DFT results

NaGeSi₂BO₈ (P1̄, triclinic), (001) face by band alignment in G0W0 (on r²SCAN's bands) -> G0W0 ionization potential of the most stable surface 10.48 eV, electron affinity χ at the G_0W_0 level 2.31 eV
FeNiGa₄ (P4/mmm, tetragonal) by r²SCAN+rVV10 -> volumetric mass density 7.29 g/cm³, formation energy ΔE_cp relative to the most competing phases 52 meV per atom, cohesion energy 3.86 eV atom⁻¹, density of states at the Fermi energy 0.40 per eV per atom
ordered K₀.₅Na₀.₅AlTeS (P42₁2, tetragonal) by r²SCAN+rVV10 -> ΔH_f -1.12 eV atom⁻¹
SrNi₃In₂ (P6/mmm, hexagonal), (202̄1) face, no spin by r2SCAN meta-GGA -> surface energy σ 1.15 J m⁻²
K₂Sc₆Te₉ (P3̄m1, trigonal), (0001) face by r²SCAN+rVV10 -> surface energy σ 0.65 J m⁻²
magnesium hydroxide fluoride (Pnma, orthorhombic) by r2SCAN meta-GGA -> incompressibility 76 GPa
Bi₂CdS₄ (C2/m, monoclinic) by r²SCAN+rVV10 -> ΔH_f -0.55 eV atom⁻¹
Y₄Bi₂S₉ (C2/m, monoclinic), neutral S-site vacancy (VS) by HSE06+D3 -> total magnetic moment change ΔM upon vacancy formation 0.00 μB
BiAuS₂ (Pnma, orthorhombic), neutral S-site vacancy (VS), S-rich by HSE06+D3 -> defect formation energy 1.25 eV
Pb₃Hf₂O₁₀ (Pca2₁, orthorhombic), (100) face by r2SCAN meta-GGA -> surface energy σ 1.22 J m⁻²
Nb₄N₅ (I4/m, tetragonal), (001) face by r2SCAN meta-GGA (remark: on (001), N next to Nb, H to N) -> NH₃ dissociated-state energy with the fragments next to each other (r2SCAN meta-GGA) -0.57 eV
HfTe (P4/nmm, tetragonal) by r²SCAN+D3 -> ΔH_f -0.81 eV atom⁻¹
Hf₉V₁₁Si₁₀ (P4, tetragonal) by r2SCAN meta-GGA -> volume per atom 15.6 Å3/atom
MoPt2 (Immm), (101) surface by RPBE -> H adsorption energy (RPBE) -0.36 eV, RPBE-calculated adsorption energy E_ads for OH -0.35 eV, RPBE-calculated ΔE_ads(H) − ΔE_ads(OH) -0.01 eV
Ca₄Fe₅Ni₆ (P6̄2m, hexagonal) by r2SCAN meta-GGA -> volumetric mass density 5.21 g/cm³, cohesion energy 3.93 eV atom⁻¹, density of states at the Fermi energy 0.551 per eV per atom
V₂W₃O₁₄ (P1, triclinic), (001) face by band alignment in G0W0 (on r²SCAN's bands) -> IP (G0W0) 9.77 eV, E_vac − E_CBM (G0W0, most stable face) 6.72 eV